First-principles data

[TASK] Ga vacancy near the a-Al2O3/a-InGaZnO4 heterojunction, 2.2 Å into the amorphous InGaZnO4 from interface 1 (remark: one site in one model; a metastable level in HSE06; an unsure charge correction; the same calculation in HSE06 missed its lab check): E(-1/-2) − EV, with EV of amorphous InGaZnO4 = 1.10 eV
[RPBE//rev-vdW-DF2] dissociation of adsorbed HCOOH to adsorbed HCO and OH on the Ir(111) surface with CO preadsorbed at a coverage of 3.9 nm⁻², 1.03 nm² cell (remark: any barrier to entering the layer is left out): ETS − E(gas-phase reactant) = 1.01 eV
[PBEsol on HSE06 geometries] β-Si3N4 (P6_3/m, #176), Mg_Si–C_Si pair, charge -1, spin 1/2, about C1 symmetry, nucleus: Si with 4 N at 1.70 to 1.74 Å, 1.7 Å from the atom with the most spin (remark: the isotropic part lacks core polarization): A_iso(²⁹Si) = 21.6 MHz, ²⁹Si anisotropic hyperfine parameter b (with A∥ = a + 2b) = -0.91 MHz
[r2SCAN on HSE06 geometries] ordered Hf0.5Zr0.5O2 (Pc, #7), Mg_Hf–C_O pair, polar orthorhombic phase, Hf and Zr in alternate (001) planes, charge +1, spin 1/2, on the O site with 2 Hf and 1 Zr at a mean 2.11 Å, about C1 symmetry, nucleus: O with 2 Zr at 2.10 to 2.30 Å and 2 Hf at 2.13 to 2.20 Å, 2.61 Å from the atom with the most spin (remark: this charge is never the stable one): oxygen-17 quadrupole coupling constant (QCC) = -1.19 MHz, site spin magnetisation (Voronoi-cell integration) = 0.026 electrons